Relaxed structures from a DFT study of the aqueous cleavage of the Si-N bond of Si(NHSiH3)(NH2)2-NH2 (a cluster model of silicon nitride) by acid hydrolysis with H3O⁺; 3 further explicit waters

They can include metastable forms and fragments. Learned potentials proposed many of the starting structures.

An intermediate (19 H, 4 N, 4 O and 2 Si atoms, charge +1, singlet), relaxed in B3LYP-D4 in a continuum of water:
29
pbc="F F F"
N 0.643 -2.415 -1.232
Si 0.001 -0.77 -0.332
N 1.653 -0.191 -0.223
N -0.667 -1.676 0.991
Si -2.08 -1.361 1.932
N -0.933 -0.383 -1.718
O 1.885 1.804 -2.175
O 0.455 1.445 2.792
O -0.622 0.839 0.467
O -0.275 2.963 -1.003
H -0.133 -3.034 -1.49
H 1.156 -2.214 -2.097
H 1.868 0.41 0.572
H 2.408 -0.869 -0.318
H -0.285 -2.611 1.134
H -2.485 -2.636 2.576
H -1.87 -0.357 3.009
H -3.205 -0.868 1.095
H -1.074 -1.023 -2.493
H -0.192 1.342 3.509
H 1.878 1.052 -1.515
H 0.735 2.373 2.839
H 2.725 2.265 -2.027
H -1.619 0.365 -1.723
H 1.274 -2.973 -0.646
H -0.553 1.675 -0.105
H -0.228 1.078 1.36
H -0.974 3.114 -1.658
H 0.515 2.653 -1.522

An intermediate (19 H, 4 N, 4 O and 2 Si atoms, charge +1, singlet), relaxed in B3LYP-D4 in a continuum of water:
29
pbc="F F F"
N 1.408 -1.187 -0.855
Si 0.732 0.403 0.152
N 2.029 1.307 -0.496
N -0.774 0.397 -0.983
Si -0.574 1.184 -2.615
N 0.029 2.081 0.965
O -1.768 -2.246 -1.109
O -0.752 -2.718 1.368
O -0.268 0.42 3.84
O 0.534 -0.438 1.484
H 2.278 -1.494 -0.408
H 1.627 -1.06 -1.849
H -0.085 2.883 0.336
H 2.22 2.274 -0.25
H -1.122 -0.592 -1.108
H -0.302 2.612 -2.373
H -1.853 0.983 -3.327
H 0.539 0.492 -3.287
H -0.874 1.933 1.427
H 0.669 2.386 1.707
H -1.566 0.848 -0.506
H -2.736 -2.226 -1.101
H -1.501 -2.497 -0.185
H 0.129 -0.184 4.484
H -0.252 -1.844 1.457
H 0.053 0.092 2.945
H 0.773 -1.988 -0.793
H 2.803 0.897 -1.011
H -1.397 -2.72 2.091
